r²SCAN+rVV10 gives the band of the Ru-C stretch of CH bonded to two C and Ru (2 modes per cell) at the reacting site before the step O-Ru(EtCp)* + N2H4 → O-Ru(NHNH2)* + EtCpH (earlier: Ru(EtCp)(dmpd) binds at O-H and loses dmpd as Hdmpd; dmpd = 2,4-dimethylpentadienyl) on (101) surface of α-cristobalite SiO<sub>2</sub> with 4.9 Q³ silanols/nm² (1.6 nm² cell) an average bond length for the stretching mode of 2.104 angstrom and a Cartesian spring constant between the bonded atoms along the internuclear axis of 9.1 eV/Å².